{"formula": "breaking of the Si–N bond of Si(NH2)2-NH by a water molecule with the aid of H3PO4 in aqueous medium (silicon nitride modeled as the ring cluster Si(NH2)2NH(SiH2NH)3)", "case": "3 further explicit waters, etchant at 1 mol/L, associative path", "xc": "LC-ωPBE-D3(BJ)/SMD//B3LYP-D4", "remark": "this method missed its lab check", "Gibbs energy of the seventh transition state relative to the separated reactants (H transfer, 25 °C) [kJ/mol]": -32.2, "Gibbs energy of the seventh intermediate relative to the separated reactants (adduct, 25 °C) [kJ/mol]": -33.7, "Gibbs energy of the eighth transition state relative to the separated reactants (Si-N breaks, 25 °C) [kJ/mol]": -12.8, "Gibbs energy of the product complex relative to the separated reactants (25 °C) [kJ/mol]": -84.9}